Computed values

## zincblende ZnS(110) surface (space group F4̄3m, cubic), film thickness 5.7 Å
GGA-PBEsol results
average nearest-neighbor distance: 2.268 angstrom
film thickness measured between the outermost atomic centers: 4.044 angstrom
shortest interatomic distance: 2.245 angstrom

## 1T-PdTe₂(101̄0) surface, film thickness 14.0 Å
GGA-PBEsol results
average nearest-neighbor distance: 2.648 angstrom
film thickness measured between the outermost atomic centers: 12.61 angstrom
shortest interatomic distance: 2.639 angstrom

## 2-MnP₄(010) surface (space group P1̄, triclinic), film thickness 21.4 Å
GGA-PBEsol results
remark: doubtful
average nearest-neighbor distance: 2.195 angstrom
film thickness measured between the outermost atomic centers: 19.73 angstrom
shortest interatomic distance: 2.117 angstrom

## GdRuPdSi₂(100) surface (space group I4̄m2, tetragonal), film thickness 4.1 Å
GGA-PBE results
average nearest-neighbor distance: 2.438 angstrom
film thickness measured between the outermost atomic centers: 2.429 angstrom
shortest interatomic distance: 2.355 angstrom

## NbW₂S₆ (space group Cm, monoclinic), sheet, 2 ML
PBE+D3(BJ) results
average nearest-neighbor distance: 2.415 angstrom
thickness between the outermost atoms: 9.042 angstrom
avg. interlayer spacing: 5.914 angstrom

## HfZrZn₂(110) surface (space group P4mm, tetragonal), film thickness 6.5 Å
GGA-PBE results
average nearest-neighbor distance: 2.781 angstrom
film thickness measured between the outermost atomic centers: 4.331 angstrom
shortest interatomic distance: 2.647 angstrom

## Ba₂CdAs₂(100) surface (space group Cmc2₁, orthorhombic), film thickness 9.1 Å
GGA-PBEsol results
average nearest-neighbor distance: 2.851 angstrom
film thickness measured between the outermost atomic centers: 7.188 angstrom
shortest interatomic distance: 2.620 angstrom

## BaCd₂Sb₂(112̄0) surface (space group P3̄m1, trigonal), film thickness 9.7 Å
GGA-PBE results
average nearest-neighbor distance: 3.005 angstrom
film thickness measured between the outermost atomic centers: 7.667 angstrom
shortest interatomic distance: 2.864 angstrom

## Ta₂VSi₆(001) surface (space group C222, orthorhombic), film thickness 19.4 Å
GGA-PBEsol results
average nearest-neighbor distance: 2.520 angstrom
film thickness measured between the outermost atomic centers: 17.32 angstrom
shortest interatomic distance: 2.484 angstrom

## rocksalt MgO(110) surface, film thickness 10.4 Å
GGA-PBEsol results
average nearest-neighbor distance: 2.051 angstrom
film thickness measured between the outermost atomic centers: 8.849 angstrom
shortest interatomic distance: 2.007 angstrom

## Ru (space group Fm-3m), (111) surface, 19.6 Å film
GGA-PBEsol results
average nearest-neighbor distance: 2.628 angstrom
film thickness measured between the outermost atomic centers: 17.26 angstrom
shortest interatomic distance: 2.585 angstrom

## GeSiO₄(001) surface (space group P4̄2₁m, tetragonal), film thickness 11.2 Å
GGA-PBEsol results
average nearest-neighbor distance: 1.805 angstrom
film thickness measured between the outermost atomic centers: 9.988 angstrom
shortest interatomic distance: 1.751 angstrom

## TaRu₃(111) surface (space group Pm3̄m, cubic), film thickness 4.5 Å
r²SCAN results
average nearest-neighbor distance: 2.557 angstrom
film thickness measured between the outermost atomic centers: 2.085 angstrom
shortest interatomic distance: 2.557 angstrom

## B20 NiSi(001) surface, film thickness 6.8 Å
GGA-PBE results
average nearest-neighbor distance: 2.325 angstrom
film thickness measured between the outermost atomic centers: 5.359 angstrom
shortest interatomic distance: 2.294 angstrom

## GaAlSb₂(112̄0) surface (space group R3m, rhombohedral), film thickness 8.8 Å
GGA-PBE results
average nearest-neighbor distance: 2.677 angstrom
film thickness measured between the outermost atomic centers: 7.202 angstrom
shortest interatomic distance: 2.665 angstrom

## LiAg₂Cd(110) surface (space group Fm3̄m, cubic), film thickness 6.9 Å
GGA-PBEsol results
average nearest-neighbor distance: 2.719 angstrom
film thickness measured between the outermost atomic centers: 4.691 angstrom
shortest interatomic distance: 2.631 angstrom

## CaTiO₂Te(112̄0) surface (space group P3m1, trigonal), film thickness 5.5 Å
GGA-PBE results
average nearest-neighbor distance: 2.118 angstrom
film thickness measured between the outermost atomic centers: 4.637 angstrom
shortest interatomic distance: 1.771 angstrom

## RuPdNiSi₆(100) surface (space group I4mm, tetragonal), film thickness 5.9 Å
GGA-PBE results
average nearest-neighbor distance: 2.358 angstrom
film thickness measured between the outermost atomic centers: 4.085 angstrom
shortest interatomic distance: 2.271 angstrom

## Ta2Si (space group I4/mcm), (101) surface, 3.9 Å film
GGA-PBE results
average nearest-neighbor distance: 2.595 angstrom
film thickness measured between the outermost atomic centers: 2.413 angstrom
shortest interatomic distance: 2.520 angstrom

## V2WC3 (space group P-62c), (10-10) surface, 12.8 Å film
GGA-PBEsol results
average nearest-neighbor distance: 2.061 angstrom
film thickness measured between the outermost atomic centers: 11.16 angstrom
shortest interatomic distance: 1.904 angstrom

## ferroelectric LiNbO₃(112̄0) surface, film thickness 7.7 Å
GGA-PBEsol results
average nearest-neighbor distance: 1.883 angstrom
film thickness measured between the outermost atomic centers: 7.954 angstrom
shortest interatomic distance: 1.759 angstrom

## TiPdSi₂(010) surface (space group Pmc2₁, orthorhombic), film thickness 4.8 Å
GGA-PBEsol results
average nearest-neighbor distance: 2.412 angstrom
film thickness measured between the outermost atomic centers: 3.970 angstrom
shortest interatomic distance: 2.352 angstrom

## ScVSn₂(100) surface (space group Pmn2₁, orthorhombic), film thickness 4.2 Å
GGA-PBEsol results
average nearest-neighbor distance: 2.838 angstrom
film thickness measured between the outermost atomic centers: 2.693 angstrom
shortest interatomic distance: 2.804 angstrom

## Sn₃GeS₄Se₄ (space group P3m1, trigonal), sheet, 1 layer thick
PBE+D3(BJ) results
average nearest-neighbor distance: 2.561 angstrom
thickness between the outermost atoms: 3.107 angstrom
cell parameter a: 7.377 angstrom